the product complex for the gas-phase ligand-exchange reaction MoO₂I₂ + AlH₃ → MoH(O)₂I + AlH₂I (S = 0) was studied in ωB97M-V//ωB97X-D3(BJ) (remark: not checked against measurements), where its H − H(separated reactants) at 298 K equals -160.5 kJ/mol.
an intermediate local minimum on the gas-phase silylation path from RhCl(CO)₂ + SiH₄ to Rh(SiH₃)(CO)₂ + HCl (singlet, whose only reacting bonds are the old Rh-Cl and the new Rh-Si, off the path) was studied in ωB97M-V//ωB97X-D3(BJ) (remark: not checked against measurements), where its H − H(separated reactants) at 298 K equals -84.4 kJ/mol.
Within PW6B95-D3(BJ)//ωB97X-D3(BJ), the product complex for the gas-phase abstraction reaction PtF₆ + CH₃ → PtF₅ + CH₃F (spin doublet) (remark: not checked against measurements; strong spin-orbit coupling is left out) is found to have a H − H(separated reactants) at 298 K of -386.3 kJ/mol.
Within PBE0-D3(BJ)//ωB97X-D3(BJ), the reactant complex of the gas-phase protolysis Al(CH3CH(CH3)O)(CH3)2 + HCl → Al(CH3)2Cl + CH3CH(CH3)OH (S = 0) (remark: not checked against measurements) is found to have a H − H(separated reactants) at 298 K of -37.5 kJ/mol.